DFT results

Formula & Symmetry & Case & Functional & Quadrupole coupling eQVzz/h of ⁶⁷Zn [MHz] & Net spin on the atom (in its Voronoi cell) [electrons] \\
\hline
wurtzite zinc(II) oxide & - & Ni-on-Zn substitution, charge +1, spin 3/2, about C3v symmetry, nucleus: Zn with 4 O at 1.96 to 2.03 Å, 3.22 Å from the atom with the most spin, mean of 3 alike & r2SCAN on HSE06 geometries & 10.2 & 0.006 \\
IGZO & No. 10 & Rh-on-Ga substitution, Ga and Zn ordered in rows, charge +1, spin 1/2, about Cs symmetry, nucleus: Zn with 4 O at 1.96 to 2.06 Å, 3.42 Å from the atom with the most spin, mean of 2 alike & PBEsol on HSE06 geometries & 18.5 & 0.011 \\